Calculated properties

Task: estimate the rev-vdW-DF2 result for Pd₃Au₂SnAs₂ in Cm (remark: doubtful: it includes the strain energy of another functional's geometry).
Answer: energy of mixing from Au5SnAs2 and Pd5SnAs2 in the Immm structure -10.29 meV/atom